First-principles data

[r2SCAN+U] LiMnAs2O7 (P1): heat of formation = -1.7 eV per atom
[r2SCAN+rVV10] tetragonal NaInPo₂ (I4/mcm): heat of formation = -0.6 eV per atom
[DFT (r2SCAN)] tetragonal Nb₂Ir₂InSb (I-42d): heat of formation = -0.6 eV per atom
[DFT (r2SCAN)] orthorhombic Y₃BiO₆ (Cmc2₁): heat of formation = -3.1 eV per atom
[r2SCAN+rVV10] tetragonal Cu₆NbVTe₈ (P-42m): heat of formation = -0.3 eV per atom
[DFT (r2SCAN)] Ba2Pt3Zn (Pmm2): heat of formation = -0.8 eV per atom
[DFT (r2SCAN)] Sr2Pd3Zn2 (C2/m): heat of formation = -0.5 eV per atom
[DFT (r2SCAN)] hexagonal Mg₃PtGa₃Ge₂ (P-62m): heat of formation = -0.4 eV per atom